{"formula": "Ti2LiO4 spinel", "xc": "PBE+D3", "formation energy [eV per atom]": -2.90}
{"formula": "Ti3AlC2", "sg": "P63/mmc", "xc": "r2SCAN+D4", "formation energy [eV per atom]": -0.90}